{"compound": "C6H14N4O4S2", "space_group": "P-1", "system": "at 1 GPa", "method": "HSE06+D3", "calculated band gap [eV]": 3.6}